Simulation summary

According to DFT (PBEsol), HfLi2Na6O6 [P1, #1] (remark: doubtful: the cell and its end members may not have kept one structure) has a formation energy referenced to the R-3 phases of Li8HfO6 and Na8HfO6 of -1.368 meV per atom.